* CaPtIn₆ [P4/mmm]: r2SCAN meta-GGA DOS at the Fermi level (SOC included) 0.29 per eV per atom
* La₈Ir₃Te₄S [R3̄m]: r2SCAN+rVV10 DOS at the Fermi level (SOC included) 0.75 per eV per atom
* La5CrPb3 [P-62m]: r2SCAN meta-GGA DOS at the Fermi level (SOC included) 0.73 per eV per atom
* Ba₃Fe₂SnO₉ [P3̄m1]: r2SCAN+U DOS at the Fermi level (SOC included) 0.18 per eV per atom
* MgMn₃Pt₁₂ [P4/mmm]: r2SCAN meta-GGA DOS at the Fermi level (SOC included) 0.77 per eV per atom, cohesive energy with SOC 5.09 eV atom⁻¹
* Ta₂VPt [Ama2]: r2SCAN meta-GGA DOS at the Fermi level (SOC included) 0.83 per eV per atom, cohesive energy with SOC 6.68 eV atom⁻¹
* FeNbTe₅ [P2₁/m]: r2SCAN+rVV10 DOS at the Fermi level (SOC included) 0.40 per eV per atom
* Mg₈IrGa₂ [C2/m]: r2SCAN meta-GGA DOS at the Fermi level (SOC included) 0.30 per eV per atom
* La₂Fe₃Sn₅ [C2/m]: r2SCAN meta-GGA DOS at the Fermi level (SOC included) 0.43 per eV per atom
* RbHg3F9 [P6/mmm]: r2SCAN meta-GGA DOS at the Fermi level (SOC included) 0.31 per eV per atom
* HgV₂Te₄ [C2/m]: r2SCAN+rVV10 DOS at the Fermi level (SOC included) 0.41 per eV per atom
* Au₃Al [Immm]: r2SCAN meta-GGA DOS at the Fermi level (SOC included) 0.22 per eV per atom
* LiAc₂RhO₆ [C2/m]: r2SCAN meta-GGA DOS at the Fermi level (SOC included) 0.33 per eV per atom
* Mn5PdPt4 [Pmmm]: r2SCAN meta-GGA DOS at the Fermi level (SOC included) 0.09 per eV per atom
* Pd₃Pt₃Ge₂ [Pmmm]: r2SCAN meta-GGA DOS at the Fermi level (SOC included) 0.33 per eV per atom
* Hf₅CuZn₄ [P4/mmm]: r2SCAN meta-GGA DOS at the Fermi level (SOC included) 0.53 per eV per atom, cohesive energy with SOC 4.19 eV atom⁻¹